When the recoil ejection of F from the surface of pristine Si(100) in the p(2×2) buckled-dimer reconstruction after an uptake of 10.2 F atoms nm⁻² (momentum imparted along the outward normal to the topmost atom, F, held to the surface by 1 F-Si bond, 1.18 nm² surface cell at 0 K) is calculated with r²SCAN (remark: on a coarse k-mesh that may miss the band edges), the calculated band gap of the slab (before the kick) is 1.54 eV.